Computed values

Crystal & Symmetry & Method & Remark & Result & experiment \\
\hline
CrTaO4 & P2/c & r2SCAN+U & without scattering by spins & κ$_{ph}$,a (300 K, r2SCAN+U BTE) 15.45 W/mK; lattice thermal conductivity along the b axis at 300 K (BTE, r2SCAN+U) 11.82 W/mK; κ$_{ph}$ ∥ c (300 K, BTE, r2SCAN with Hubbard U) 19.35 W/mK; lattice thermal conductivity along the most conductive direction at 300 K (BTE, r2SCAN+U) 19.36 W/mK; orientation-averaged κ$_{ph}$ at 300 K with all elements monoisotopic (Boltzmann transport, r2SCAN with a Hubbard U correction) 15.57 W/mK & - \\
CuBe$_4$CoO$_6$ & R$\bar{3}$m, rhombohedral & r2SCAN+U & - & κ$_{ph}$,a (300 K, r2SCAN+U BTE) 167.54 W/mK; lattice thermal conductivity along the b axis at 300 K (BTE, r2SCAN+U) 167.54 W/mK; κ$_{ph}$ ∥ c (300 K, BTE, r2SCAN with Hubbard U) 37.36 W/mK; lattice thermal conductivity along the most conductive direction at 300 K (BTE, r2SCAN+U) 167.54 W/mK; MFP above which phonons contribute half of κ$_L$ at 300 K from the Boltzmann transport equation with r²SCAN+U 77.9 nm; orientation-averaged κ$_{ph}$ at 300 K with all elements monoisotopic (Boltzmann transport, r2SCAN with a Hubbard U correction) 128.40 W/mK & - \\
Ni$_4$VO$_4$(PO$_4$)F$_2$ & P2$_1$, monoclinic & r2SCAN+U & without scattering by spins & κ$_{ph}$,a (300 K, r2SCAN+U BTE) 5.45 W/mK; lattice thermal conductivity along the b axis at 300 K (BTE, r2SCAN+U) 4.22 W/mK; κ$_{ph}$ ∥ c (300 K, BTE, r2SCAN with Hubbard U) 6.29 W/mK; lattice thermal conductivity along the most conductive direction at 300 K (BTE, r2SCAN+U) 6.81 W/mK; orientation-averaged κ$_{ph}$ at 300 K with all elements monoisotopic (Boltzmann transport, r2SCAN with a Hubbard U correction) 5.52 W/mK & - \\
Ba2MnO4 & I4/mmm & r2SCAN+U & without scattering by spins & κ$_{ph}$,a (300 K, r2SCAN+U BTE) 7.44 W/mK; lattice thermal conductivity along the b axis at 300 K (BTE, r2SCAN+U) 7.44 W/mK; κ$_{ph}$ ∥ c (300 K, BTE, r2SCAN with Hubbard U) 2.98 W/mK; lattice thermal conductivity along the most conductive direction at 300 K (BTE, r2SCAN+U) 7.44 W/mK; orientation-averaged κ$_{ph}$ at 300 K with all elements monoisotopic (Boltzmann transport, r2SCAN with a Hubbard U correction) 5.96 W/mK & - \\
CaCo$_3$O(PO$_4$)$_3$ & P2$_1$/m, monoclinic & r2SCAN+U & without scattering by spins & κ$_{ph}$,a (300 K, r2SCAN+U BTE) 1.48 W/mK; lattice thermal conductivity along the b axis at 300 K (BTE, r2SCAN+U) 2.64 W/mK; κ$_{ph}$ ∥ c (300 K, BTE, r2SCAN with Hubbard U) 1.75 W/mK; lattice thermal conductivity along the most conductive direction at 300 K (BTE, r2SCAN+U) 2.64 W/mK; orientation-averaged κ$_{ph}$ at 300 K with all elements monoisotopic (Boltzmann transport, r2SCAN with a Hubbard U correction) 1.96 W/mK & - \\
Rh2O3(II)-type iron sesquioxide & - & r2SCAN+U & without scattering by spins & κ$_{ph}$,a (300 K, r2SCAN+U BTE) 8.40 W/mK; lattice thermal conductivity along the b axis at 300 K (BTE, r2SCAN+U) 9.36 W/mK; κ$_{ph}$ ∥ c (300 K, BTE, r2SCAN with Hubbard U) 8.43 W/mK; lattice thermal conductivity along the most conductive direction at 300 K (BTE, r2SCAN+U) 9.36 W/mK; orientation-averaged κ$_{ph}$ at 300 K with all elements monoisotopic (Boltzmann transport, r2SCAN with a Hubbard U correction) 8.76 W/mK & Fe2O3 (haematite, R-3c): thermal conductivity = 12.1 W/(m K) (single crystal, along c, 298 K); Fe2O3 (hematite, R-3c): thermal conductivity = 14.7 W/(m K) (in the basal plane, 298 K) \\
Ni2Ge3O8 & C2/m & r2SCAN+U & without scattering by spins & κ$_{ph}$,a (300 K, r2SCAN+U BTE) 13.70 W/mK; lattice thermal conductivity along the b axis at 300 K (BTE, r2SCAN+U) 19.00 W/mK; κ$_{ph}$ ∥ c (300 K, BTE, r2SCAN with Hubbard U) 22.64 W/mK; lattice thermal conductivity along the most conductive direction at 300 K (BTE, r2SCAN+U) 23.02 W/mK; orientation-averaged κ$_{ph}$ at 300 K with all elements monoisotopic (Boltzmann transport, r2SCAN with a Hubbard U correction) 18.95 W/mK & - \\
Cu$_2$ZnO$_4$ & I4$_1$/amd, tetragonal & r2SCAN+U & - & κ$_{ph}$,a (300 K, r2SCAN+U BTE) 32.90 W/mK; lattice thermal conductivity along the b axis at 300 K (BTE, r2SCAN+U) 32.90 W/mK; κ$_{ph}$ ∥ c (300 K, BTE, r2SCAN with Hubbard U) 7.15 W/mK; lattice thermal conductivity along the most conductive direction at 300 K (BTE, r2SCAN+U) 32.90 W/mK; MFP above which phonons contribute half of κ$_L$ at 300 K from the Boltzmann transport equation with r²SCAN+U 50.3 nm; orientation-averaged κ$_{ph}$ at 300 K with all elements monoisotopic (Boltzmann transport, r2SCAN with a Hubbard U correction) 25.35 W/mK & - \\
TlTiVO$_5$ & P2$_1$2$_1$2$_1$, orthorhombic & r2SCAN+U & - & κ$_{ph}$,a (300 K, r2SCAN+U BTE) 1.26 W/mK; lattice thermal conductivity along the b axis at 300 K (BTE, r2SCAN+U) 2.25 W/mK; κ$_{ph}$ ∥ c (300 K, BTE, r2SCAN with Hubbard U) 0.39 W/mK; lattice thermal conductivity along the most conductive direction at 300 K (BTE, r2SCAN+U) 2.25 W/mK; MFP above which phonons contribute half of κ$_L$ at 300 K from the Boltzmann transport equation with r²SCAN+U 1.5 nm; orientation-averaged κ$_{ph}$ at 300 K with all elements monoisotopic (Boltzmann transport, r2SCAN with a Hubbard U correction) 1.31 W/mK & - \\
Na4NpO5 & I4/m & r2SCAN+U & without scattering by spins & κ$_{ph}$,a (300 K, r2SCAN+U BTE) 5.41 W/mK; lattice thermal conductivity along the b axis at 300 K (BTE, r2SCAN+U) 5.41 W/mK; κ$_{ph}$ ∥ c (300 K, BTE, r2SCAN with Hubbard U) 8.09 W/mK; lattice thermal conductivity along the most conductive direction at 300 K (BTE, r2SCAN+U) 8.09 W/mK; orientation-averaged κ$_{ph}$ at 300 K with all elements monoisotopic (Boltzmann transport, r2SCAN with a Hubbard U correction) 6.31 W/mK & - \\
Ni4Ta2O9 & P-3c1 & r2SCAN+U & without scattering by spins & κ$_{ph}$,a (300 K, r2SCAN+U BTE) 8.19 W/mK; lattice thermal conductivity along the b axis at 300 K (BTE, r2SCAN+U) 8.19 W/mK; κ$_{ph}$ ∥ c (300 K, BTE, r2SCAN with Hubbard U) 8.11 W/mK; lattice thermal conductivity along the most conductive direction at 300 K (BTE, r2SCAN+U) 8.19 W/mK; orientation-averaged κ$_{ph}$ at 300 K with all elements monoisotopic (Boltzmann transport, r2SCAN with a Hubbard U correction) 8.24 W/mK & - \\
MnSnGeO$_6$ & P4$_2$nm, tetragonal & r2SCAN+U & without scattering by spins & κ$_{ph}$,a (300 K, r2SCAN+U BTE) 21.20 W/mK; lattice thermal conductivity along the b axis at 300 K (BTE, r2SCAN+U) 21.20 W/mK; κ$_{ph}$ ∥ c (300 K, BTE, r2SCAN with Hubbard U) 26.51 W/mK; lattice thermal conductivity along the most conductive direction at 300 K (BTE, r2SCAN+U) 26.51 W/mK; orientation-averaged κ$_{ph}$ at 300 K with all elements monoisotopic (Boltzmann transport, r2SCAN with a Hubbard U correction) 23.81 W/mK & - \\
HfVO$_3$ & Cmcm, orthorhombic & r2SCAN+U & without scattering by spins & κ$_{ph}$,a (300 K, r2SCAN+U BTE) 26.66 W/mK; lattice thermal conductivity along the b axis at 300 K (BTE, r2SCAN+U) 11.65 W/mK; κ$_{ph}$ ∥ c (300 K, BTE, r2SCAN with Hubbard U) 21.32 W/mK; lattice thermal conductivity along the most conductive direction at 300 K (BTE, r2SCAN+U) 26.66 W/mK; orientation-averaged κ$_{ph}$ at 300 K with all elements monoisotopic (Boltzmann transport, r2SCAN with a Hubbard U correction) 19.98 W/mK & - \\
Pt$_2$TiO$_6$ & Pbcn, orthorhombic & r2SCAN+U & - & κ$_{ph}$,a (300 K, r2SCAN+U BTE) 27.94 W/mK; lattice thermal conductivity along the b axis at 300 K (BTE, r2SCAN+U) 20.14 W/mK; κ$_{ph}$ ∥ c (300 K, BTE, r2SCAN with Hubbard U) 32.09 W/mK; lattice thermal conductivity along the most conductive direction at 300 K (BTE, r2SCAN+U) 32.09 W/mK; MFP above which phonons contribute half of κ$_L$ at 300 K from the Boltzmann transport equation with r²SCAN+U 139.0 nm; orientation-averaged κ$_{ph}$ at 300 K with all elements monoisotopic (Boltzmann transport, r2SCAN with a Hubbard U correction) 26.96 W/mK & - \\
BiMnGaO5 & P-1 & r2SCAN+U & without scattering by spins & κ$_{ph}$,a (300 K, r2SCAN+U BTE) 3.44 W/mK; lattice thermal conductivity along the b axis at 300 K (BTE, r2SCAN+U) 3.33 W/mK; κ$_{ph}$ ∥ c (300 K, BTE, r2SCAN with Hubbard U) 3.59 W/mK; lattice thermal conductivity along the most conductive direction at 300 K (BTE, r2SCAN+U) 3.84 W/mK; orientation-averaged κ$_{ph}$ at 300 K with all elements monoisotopic (Boltzmann transport, r2SCAN with a Hubbard U correction) 3.43 W/mK & - \\
KFePtO4 & P-1 & r2SCAN+U & without scattering by spins & κ$_{ph}$,a (300 K, r2SCAN+U BTE) 10.25 W/mK; lattice thermal conductivity along the b axis at 300 K (BTE, r2SCAN+U) 7.62 W/mK; κ$_{ph}$ ∥ c (300 K, BTE, r2SCAN with Hubbard U) 2.82 W/mK; lattice thermal conductivity along the most conductive direction at 300 K (BTE, r2SCAN+U) 10.28 W/mK; orientation-averaged κ$_{ph}$ at 300 K with all elements monoisotopic (Boltzmann transport, r2SCAN with a Hubbard U correction) 6.78 W/mK & - \\